Ba2ScGaO5 (Cmcm) by r2SCAN meta-GGA => volumetric mass density 5.65 g/cm3, energy of cohesion 5.84 eV/atom
C15 LaRu2 (Fd-3m) by DFT (PBE) => volumetric mass density 9.88 g/cm3, energy relative to competing phases 36 meV atom⁻¹, energy of cohesion 6.00 eV/atom, density of states at the Fermi level 1.30 per eV per atom
rhombohedral strontium manganese iron oxide Sr2MnFeO6 (R-3m) by r2SCAN+U => volumetric mass density 5.49 g/cm3, energy relative to competing phases 5 meV atom⁻¹, density of states at the Fermi level 0.08 per eV per atom
Ta5Si3As (P-1) by r2SCAN+rVV10 => volumetric mass density 12.26 g/cm3, energy relative to competing phases 161 meV atom⁻¹, energy of cohesion 7.08 eV/atom, density of states at the Fermi level 0.43 per eV per atom
triclinic Li11Ta3O12F2 (P1) by r2SCAN+rVV10 => volumetric mass density 5.59 g/cm3, energy relative to competing phases 20 meV atom⁻¹, energy of cohesion 5.61 eV/atom
monoclinic rhodium titanium telluride Rh2TiTe4 (C2/m) by r2SCAN+rVV10 => volumetric mass density 7.77 g/cm3, energy of cohesion 4.38 eV/atom, density of states at the Fermi level 0.396 per eV per atom
Dy2MgPd2 (P4/mbm) by r2SCAN meta-GGA => volumetric mass density 8.52 g/cm3, energy relative to competing phases -1 meV atom⁻¹, density of states at the Fermi level 0.68 per eV per atom
TlScO2 (R-3m) by r2SCAN+rVV10 => volumetric mass density 8.11 g/cm3, energy relative to competing phases 91 meV atom⁻¹, energy of cohesion 5.68 eV/atom
Rb2SrHgF6 (P21/c) by DFT-LDA => volumetric mass density 5.34 g/cm3
rhombohedral indium trichloride (InCl3) (R-3c) by r2SCAN+rVV10 => volumetric mass density 3.82 g/cm3, energy relative to competing phases 59 meV atom⁻¹, energy of cohesion 3.05 eV/atom; vs lab value: InCl3 (C2/m): density 3.46 g/cm³ (298 K), cohesive energy 2.92 eV per atom (heats of formation)
tetragonal barium molybdenum arsenide BaMo2As2 (I4/mmm) by r2SCAN meta-GGA => volumetric mass density 7.15 g/cm3, energy of cohesion 4.43 eV/atom, density of states at the Fermi level 0.57 per eV per atom
SrIr2 (Fd-3m) by r2SCAN meta-GGA => volumetric mass density 13.75 g/cm3, energy of cohesion 5.66 eV/atom, density of states at the Fermi level 0.62 per eV per atom
tetragonal yttrium nickel borocarbide (YNi2B2C) (I4/mmm) by r2SCAN meta-GGA => volumetric mass density 6.18 g/cm3, energy relative to competing phases -29 meV atom⁻¹, energy of cohesion 6.13 eV/atom, density of states at the Fermi level 0.55 per eV per atom
1T-Li2NiO2 by r2SCAN meta-GGA => volumetric mass density 4.20 g/cm3, energy relative to competing phases 30 meV atom⁻¹, energy of cohesion 4.35 eV/atom
Ni4Sb (I4/m) by r2SCAN meta-GGA => volumetric mass density 9.78 g/cm3, energy relative to competing phases 52 meV atom⁻¹, energy of cohesion 4.28 eV/atom, density of states at the Fermi level 0.79 per eV per atom
monoclinic Gd2O2(OH)Cl (Pm) by r2SCAN meta-GGA => volumetric mass density 6.69 g/cm3, energy relative to competing phases 22 meV atom⁻¹, energy of cohesion 5.90 eV/atom